| formula | symmetry | case | theory | remark | result | experimental value |
|---|---|---|---|---|---|---|
| Bi₂AgS₃F | No. 11 | - | r²SCAN | - | unit-cell edge length a 7.364 Å; lattice parameter b 3.958 Å; unit cell dimension c 10.92 Å; calculated density 6.966 g/cc; mean nearest-neighbor separation 2.619 Å; angle between the a and c axes of the conventional cell 106.1 deg | - |
| ZnPt₄La | No. 65 | Li atom occupying a Zn lattice site (Li_Zn), sublattice concentration 1/6 | r²SCAN | - | unit-cell edge length a 5.526 Å; lattice parameter b 8.932 Å; unit cell dimension c 4.437 Å; average bond length at the dopant site (8 nearest neighbors) 2.653 Å; volume change per atom -0.194 % | - |
| Ni₂Co₂Fe | No. 107 | Ru atom occupying a Co lattice site (Ru_Co) (next to 8 Co and 4 Fe), sublattice concentration 1/18 | r²SCAN | - | unit-cell edge length a 2.482 Å; unit cell dimension c 17.80 Å; average bond length at the dopant site (12 nearest neighbors) 2.545 Å; volume change per atom 1.039 % | - |
| ZnO₂ | No. 205 | Mg atom occupying a Zn lattice site (Mg_Zn), 12.5% Mg-doped | HSE | - | unit-cell edge length a 4.879 Å; average bond length at the dopant site (6 nearest neighbors) 2.088 Å; volume change per atom -0.370 % | - |
| 2H-NbS₂ | - | Li atom occupying a Nb lattice site (Li_Nb), sublattice concentration 1/8 | r²SCAN+D3(BJ) | - | unit-cell edge length a 3.343 Å; unit cell dimension c 11.80 Å; average bond length at the dopant site (6 nearest neighbors) 2.533 Å; volume change per atom -0.460 % | - |
| PtAg5 | P-62m | - | r²SCAN | - | unit-cell edge length a 4.979 Å; unit cell dimension c 4.720 Å; calculated density 12.03 g/cc; mean nearest-neighbor separation 2.847 Å; shortest interatomic contact 2.822 Å | - |
| 2H-WSe₂ | No. 194 | Pt atom occupying a W lattice site (Pt_W), sublattice concentration 1/8 | r²SCAN+rVV10 | - | unit-cell edge length a 3.360 Å; unit cell dimension c 13.18 Å; average bond length at the dopant site (6 nearest neighbors) 2.557 Å; volume change per atom 2.118 % | - |
| Ni₅Pd₂PtGe₈ | No. 6 | Li atom occupying a Pd lattice site (Li_Pd) (next to 6 Ge, 2 Ni and 2 Pt), sublattice concentration 1/4 | r²SCAN | - | unit-cell edge length a 5.464 Å; lattice parameter b 7.025 Å; unit cell dimension c 6.002 Å; average bond length at the dopant site (10 nearest neighbors) 2.699 Å; volume change per atom -0.162 % | - |
| NiMoAs | No. 189 | - | r²SCAN | - | unit-cell edge length a 5.980 Å; unit cell dimension c 3.882 Å | - |
| LiO | No. 12 | Mg atom occupying a Li lattice site (Mg_Li), 4.17% Mg-doped | HSE | - | unit-cell edge length a 5.662 Å; lattice parameter b 3.480 Å; unit cell dimension c 3.925 Å; average bond length at the dopant site (5 nearest neighbors) 2.014 Å; volume change per atom 2.138 % | - |
| Sn₂Si₆C₂Ge₅P | No. 8 | dopants far apart | r²SCAN | - | unit-cell edge length a 22.48 Å; lattice parameter b 7.665 Å; unit cell dimension c 7.685 Å; minimum P–P separation 5.658 Å | - |
| SnSi4 | C2/c | As substituting for Si (site 2 of 4), 1 in 24 | r²SCAN | - | unit-cell edge length a 5.663 Å; lattice parameter b 28.36 Å; unit cell dimension c 3.991 Å; average bond length at the dopant site (4 nearest neighbors) 2.556 Å; volume change per atom 0.122 % | - |
| NiRuCa₂Ge₂ | No. 115 | Co atom occupying a Ru lattice site (Co_Ru), sublattice concentration 1/4 | r²SCAN | - | unit-cell edge length a 4.138 Å; unit cell dimension c 6.828 Å; average bond length at the dopant site (4 nearest neighbors) 2.407 Å; volume change per atom -0.398 % | - |
| Pd₃Mg₂Si | No. 166 | - | r²SCAN | - | unit-cell edge length a 5.426 Å; unit cell dimension c 11.27 Å | - |
| AsS₂ | No. 4 | Al atom occupying a S lattice site (Al_S) (site 4 of 8), sublattice concentration 1/16 | r²SCAN+rVV10 | - | unit-cell edge length a 7.462 Å; lattice parameter b 10.31 Å; unit cell dimension c 7.626 Å; mean distance between the dopant and the closest atom 2.200 Å; volume change per atom 2.799 % | - |
| Zn₃HgS₃Te | No. 156 | - | HSE | - | unit-cell edge length a 4.049 Å; unit cell dimension c 13.31 Å; calculated density 5.453 g/cc; mean nearest-neighbor separation 2.418 Å; shortest interatomic contact 2.329 Å | - |
| GeS₂ | No. 122 | Re atom occupying a Ge lattice site (Re_Ge), sublattice concentration 1/10 | r²SCAN | - | unit-cell edge length a 5.646 Å; unit cell dimension c 9.176 Å; average bond length at the dopant site (4 nearest neighbors) 2.224 Å; volume change per atom 1.101 % | - |
| VNbO₅ | No. 62 | S atom occupying an O lattice site (S_O) (site 4 of 4), sublattice concentration 1/20 | HSE | - | unit-cell edge length a 11.79 Å; lattice parameter b 5.544 Å; unit cell dimension c 6.991 Å; mean distance between the dopant and the closest atom 2.079 Å; volume change per atom 0.122 % | - |
| Al₂Ru₃Mo | No. 123 | Ge atom occupying an Al lattice site (Ge_Al), sublattice concentration 1/8 | r²SCAN | - | unit-cell edge length a 2.993 Å; unit cell dimension c 9.196 Å; average bond length at the dopant site (14 nearest neighbors) 2.765 Å; volume change per atom -0.119 % | - |
| Sn₃La₄ | No. 220 | Sb atom occupying a Sn lattice site (Sb_Sn), sublattice concentration 1/12 | r²SCAN | - | unit-cell edge length a 9.835 Å; average bond length at the dopant site (8 nearest neighbors) 3.420 Å; volume change per atom -0.325 % | - |
| In₄Au₃La | No. 123 | Cd atom occupying an Au lattice site (Cd_Au) (5-fold site), sublattice concentration 1/12 | r²SCAN | - | unit-cell edge length a 4.568 Å; unit cell dimension c 9.205 Å; average bond length at the dopant site (5 nearest neighbors) 2.827 Å; volume change per atom 0.735 % | - |
| Ga6Al3As5TeSb3 | P31m | middle pair | r²SCAN | - | unit-cell edge length a 7.249 Å; unit cell dimension c 20.44 Å; minimum Te–Te separation 6.537 Å | - |
| Bi₃SbS₂Te₄ | No. 6 | Ge atom occupying a Sb lattice site (Ge_Sb), sublattice concentration 1/4 | r²SCAN+D3(BJ) | - | unit-cell edge length a 7.257 Å; lattice parameter b 4.283 Å; unit cell dimension c 10.36 Å; average bond length at the dopant site (6 nearest neighbors) 3.060 Å; volume change per atom -0.745 % | - |
| AuTi₃N₂ | No. 194 | - | r²SCAN | - | unit-cell edge length a 3.037 Å; unit cell dimension c 18.16 Å | - |
| InCd₂CuSe₄ | No. 8 | - | r²SCAN | - | unit-cell edge length a 15.67 Å; lattice parameter b 4.219 Å; unit cell dimension c 7.290 Å; calculated density 5.596 g/cc; mean nearest-neighbor separation 2.529 Å; angle between the a and c axes of the conventional cell 117.7 deg | - |
| Mo₂W₃Ta₃ | No. 38 | - | r²SCAN | - | unit-cell edge length a 4.531 Å; lattice parameter b 9.072 Å; unit cell dimension c 6.404 Å | - |
| Cu₂MgO₃ | No. 59 | Sb atom occupying a Mg lattice site (Sb_Mg), sublattice concentration 1/8 | r²SCAN | - | unit-cell edge length a 4.095 Å; lattice parameter b 9.469 Å; unit cell dimension c 3.152 Å; average bond length at the dopant site (6 nearest neighbors) 2.013 Å; volume change per atom 2.241 % | - |
| WMoSe3Te | P-3m1 | P substituting for Se (site 1 of 3), 1 in 24 | r²SCAN+D3(BJ) | - | unit-cell edge length a 3.360 Å; unit cell dimension c 26.41 Å; average bond length at the dopant site (3 nearest neighbors) 2.406 Å; volume change per atom -0.672 % | - |
| In4Al3As2Sb5 | Cm | Pb substituting for In (site 3 of 4), 1 in 12 | r²SCAN | - | unit-cell edge length a 7.682 Å; lattice parameter b 4.432 Å; unit cell dimension c 25.65 Å; average bond length at the dopant site (4 nearest neighbors) 2.923 Å; volume change per atom 0.935 % | - |
| Al₂Cu₃Ti | No. 194 | - | r²SCAN | - | unit-cell edge length a 4.103 Å; unit cell dimension c 11.10 Å | - |
| CdMg₂S₂Se | No. 36 | - | r²SCAN | - | unit-cell edge length a 12.41 Å; lattice parameter b 7.130 Å; unit cell dimension c 6.662 Å; calculated density 3.426 g/cc; mean nearest-neighbor separation 2.484 Å; mean separation ⟨d⟩ between magnesium and its 4 closest neighbors 2.477 Å | - |
| L10 AlMn | - | - | r²SCAN | doubtful: the k-mesh, or the interpolation on it, may be too coarse | unit-cell edge length a 2.729 Å; unit cell dimension c 3.578 Å | a = 2.77, c = 3.54 Å (τ, tetragonally distorted CsCl type) |